ZrVSi₂ in R3̄m, rhombohedral / PBE+SOC / density of states within about 0.2 eV of the Fermi level 0.842 states/eV per atom / mean Fermi velocity 2.896 10⁵ m/s
GeSi₂O₆ in C2, monoclinic, (001) in-plane biaxial strain of -1.2% / GGA-PBEsol / longest distance from Ge to its first shell of neighbours 1.742 Å / strain normal to the (001) plane 0.453 %